First-principles data

PET-OMat-S (machine-learned potential) run on SnGeSi14 (P-42m) finished: bulk modulus = 80 GPa
r²SCAN run on Pb2HgS2Te (P3m1) finished: bulk modulus = 27 GPa
SevenNet-0 (machine-learned potential) run on NiAlCo (P3m1) finished: bulk modulus = 162 GPa
PET-MAD-S 1.6 (machine-learned potential) run on C15 Au2Na, in the Au2Bi lattice finished: bulk modulus = 56 GPa